First-principles data

Task: estimate the DFT (r2SCAN) result for Ti6GaAl [P-6m2].
Answer: mean ε2 over 800–2500 nm (interband only, no Drude term) 48

Task: estimate the DFT (r2SCAN) result for Au1 Pt1 Rh2 Sc4 [R-3m, rhombohedral].
Answer: mean ε2 over 800–2500 nm (interband only, no Drude term) 17

Q: What does DFT (r2SCAN) give for V2W3Al [C2/m]?
A: The mean ε2 over 800–2500 nm (interband only, no Drude term) is 52.

Q: What does DFT (r2SCAN) give for Au2 Mg1 Pd6 [C2/m, monoclinic]?
A: The mean ε2 over 800–2500 nm (interband only, no Drude term) is 47.

Q: What does DFT (r2SCAN) give for Al1 La2 Si3 Zn4 [P-4m2, tetragonal]?
A: The mean ε2 over 800–2500 nm (interband only, no Drude term) is 37.

Task: estimate the DFT (r2SCAN) result for Ba2 Sr1 Zn9 [R-3m, rhombohedral].
Answer: mean ε2 over 800–2500 nm (interband only, no Drude term) 33

Task: estimate the DFT (r2SCAN) result for Au1 Sn2 Zr1 [P4/nmm, tetragonal].
Answer: mean ε2 over 800–2500 nm (interband only, no Drude term) 39

Q: What does DFT (r2SCAN) give for Al1 In2 Pd2 [P-3m1, trigonal]?
A: The mean ε2 over 800–2500 nm (interband only, no Drude term) is 14.

Task: estimate the DFT (r2SCAN) result for Ga2 Ta1 [Cmcm, orthorhombic].
Answer: mean ε2 over 800–2500 nm (interband only, no Drude term) 22

Task: estimate the DFT (r2SCAN) result for Au1 Ge3 Sc3 [C2/m, monoclinic].
Answer: mean ε2 over 800–2500 nm (interband only, no Drude term) 33

Task: estimate the DFT (r2SCAN) result for YScNb2Ge2 [P4mm].
Answer: mean ε2 over 800–2500 nm (interband only, no Drude term) 19

Q: What does DFT (r2SCAN) give for Au3 Ga2 Pt1 [Cmc2₁, orthorhombic]?
A: The mean ε2 over 800–2500 nm (interband only, no Drude term) is 48.

Q: What does DFT (r2SCAN) give for AgAu6Zn6 [P6/mmm]?
A: The mean ε2 over 800–2500 nm (interband only, no Drude term) is 44.

Task: estimate the DFT (r2SCAN) result for C2 Hf4 Se1 [R-3m, rhombohedral].
Answer: mean ε2 over 800–2500 nm (interband only, no Drude term) 22

Task: estimate the DFT (r2SCAN) result for Ag2 Au6 Pt1 [C2/m, monoclinic].
Answer: mean ε2 over 800–2500 nm (interband only, no Drude term) 22

Q: What does DFT (r2SCAN) give for La3 Pt8 Zn1 [R3m, rhombohedral]?
A: The mean ε2 over 800–2500 nm (interband only, no Drude term) is 35.